| Compound | Space group | Case | Method | Remark | Result |
|---|---|---|---|---|---|
| monoclinic HfO2 | P21/c | Lu on Hf's site next to Lu on Hf's site | r2SCAN | the host may rearrange around Lu_Hf–Lu_Hf(+1); a lower state of Lu_Hf–Lu_Hf(+1) may be missing; the host may rearrange around Lu_Hf–Lu_Hf(0) | (0/+) level relative to the valence band maximum -0.06 eV |
| Bi2Te3-type In₂Te₃ | - | (10-14) face, top layer In, then Te | r2SCAN+rVV10 | - | Δz of surface In (positive away from the slab center) -0.94 Å |